formula	system	method	remark	energy of adsorption, negative when adsorption is favorable [eV]
ZrCl4 on an initially clean TiO2(101) surface, anatase polymorph	adsorbed without dissociation, 0.86/nm²	RPA@PBEsol//r2SCAN+rVV10	not checked against measurements	-2.33